LiYb(CO$_3$)$_2$ in C2/c, #15 by r2SCAN -> abs(m$_{spin}$) on Yb (SOC) 0.81 μB
KCdNpBr$_6$ in P$\bar{3}$1c, #163 by r2SCAN+U -> theoretical band gap 2.57 eV